Computed values

[DFT-PBEsol] Sn2AsTe (space group R3m), Ge substituting for As, 1 in 7: substitutional energy = 0.38 eV
[DFT-PBEsol] (010)-oriented orthorhombic La2NiSn4 surface (space group Amm2, #38), 11.3 Å thin film: E_surf = 1.18 J m⁻²